{"compound": "substitutional carbon on the selenium sublattice of a suspended 2H-WSe2 monolayer at 2% compressive biaxial strain", "method": "hybrid DFT (HSE06)", "remark": "such sites, shapes and spins missed their lab check", "net spin magnetic moment (q = 0) [μ_B]": 0.0, "dNN(C–W), q = 0 [Å]": 2.01, "Bader net charge on carbon in charge state 0 [e]": -1.06, "net spin magnetic moment (q = -1) [μ_B]": 1, "dNN(C–W), q = -1 [Å]": 2.03, "Bader net charge on carbon in charge state -1 [e]": -1.12}
{"compound": "the gas-phase dissociative ionization e⁻ + SiHBrI → SiHBr + I⁺ + 2 e⁻", "method": "r2SCAN-D4//ωB97X-D3(BJ)", "remark": "not checked against measurements", "thermochemical threshold at 0 K [eV]": 12.61}
{"compound": "one added water molecule (whole or as two hydroxyls) in amorphous InGaZnO4 of low density (5.24 g/cm³)", "system": "at a site beside a void where it rests at charge 0 as two hydroxyls, with O bonded to Zn at 2.11 Å, In at 2.19 Å, Zn at 2.23 Å, and O bonded to Zn at 1.95 Å, Zn at 1.95 Å, Fermi level at the conduction band minimum, against water vapour", "method": "HISS", "remark": "a learned potential made the glass; not checked against measurements, and a related check on crystals missed; without dispersion; one site in one model", "energy required to form the defect in charge state 0 [eV]": -1.08}
{"compound": "SiH4 adsorbate on Si–H-functionalized α-cristobalite SiO2(101) (Si–H: 4.9 nm⁻²)", "system": "coverage 0.61 per nm², intact", "method": "RPBE-D3//r2SCAN+rVV10", "remark": "not checked against measurements", "E_ads (negative for stable adsorption) [eV]": -0.18}
{"compound": "tetragonal (P42/nmc) HfO2 co-doped with 6.25 at.% Si and 6.25 at.% Ce (cation basis)", "system": "stress-free, one quasi-random Hf28Si2Ce2O64 cell", "method": "hybrid DFT (HSE06)", "remark": "not checked against measurements; the tetragonal cell is distorted, and is tetragonal only on average", "calculated bandgap (counting any defect levels) [eV]": 4.14}
{"compound": "deprotonation of [MoO(H2O)5]²⁺ in water to give [Mo(OH)3(H2O)3]⁺ and H⁺", "method": "PBE0-D3(BJ)/SMD//B3LYP-D4 with 12 explicit outer waters", "remark": "the same calculation in ωB97M-V/SMD missed its lab check; the method's mean absolute error on like measurements is 2.2 log units; a structure keeps a stray imaginary mode", "pKa (25 °C)": -2.4}
{"compound": "indium atom replacing molybdenum in a free-standing 2H-MoSe2 monolayer", "method": "hybrid DFT (HSE06)", "remark": "such values missed their lab check", "trap level Et − Ev (−1/0) [eV]": 1.21, "trap depth Ec − Et (−1/0) [eV]": 0.77, "(0/-1) charge transition level relative to the vacuum level [eV]": -4.52}
{"compound": "bare molybdenum(110)", "system": "bis(tert-butylimido)bis(dimethylamido)molybdenum adsorbed on a full inhibitor layer of butylphosphonic acid (bound by BuPO3H2 → PC4H10O3* + ½ H2; 5.9 per nm²), 1.54 nm² cell", "method": "optB88-vdW//r2SCAN+rVV10", "remark": "not checked against measurements", "adsorption energy for molecular (undissociated) adsorption, negative if favourable [eV]": -0.83}